compound & symmetry & system & theory & result \\
\hline
ordered Hf0.25Zr0.75O2 & I-42m, #121 & - & r²SCAN & optical transition energy (median) 8.845 eV \\
LaMnSiN & P4/nmm, #129 & FM & GGA-PBEsol & heat of formation -1.00 eV atom⁻¹ \\